First-principles data

| crystal | space group | functional | remark | result |
|---|---|---|---|---|
| P42/nmc ZrO2(101) on Imma Zn2SnO4(101) [spinel (111)], fit 2 | - | r2SCAN+rVV10 | - | work of separation (WoS) 1.09 J/m²; d<sub>min</sub> (film–substrate) 1.90 angstrom; interface dipole 0.135 eV |
| P42/mnm SnO2(100) on C2/c Ta2O5(100), fit 3 | - | r2SCAN+rVV10 | - | work of separation (WoS) 1.69 J/m²; d<sub>min</sub> (film–substrate) 1.93 angstrom; interface dipole -0.153 eV |
| InAs (100) contacted by W | - | DFT (r2SCAN) | - | areal energy density of the interface 1.74 J/m² |
| Ge (100) covered by BaO (100), lattice match 3 | - | r2SCAN+rVV10 | - | work of separation (WoS) 0.727 J/m²; d<sub>min</sub> (film–substrate) 1.82 angstrom; interface dipole -2.09 eV |
| AlSb (111)B covered by Al (111), lattice match 3 | - | r2SCAN+rVV10 | this method failed a lab check: work of separation | work of separation (WoS) 1.05 J/m² |
| CdF<sub>2</sub> (111) covered by ZrAl<sub>3</sub> (001) | - | r2SCAN+rVV10 | - | d<sub>min</sub> (film–substrate) 1.76 angstrom; interface dipole -0.275 eV |
| Be (0001)/LiF (110) interface | - | r2SCAN+rVV10 with HSE06 band edges | - | n-type Schottky barrier height 5.85 eV |
| Ba<sub>4</sub>PbTi<sub>3</sub>O<sub>12</sub> | Pm, #6 | DFT-PBEsol | - | volume per atom 13 A^3/atom |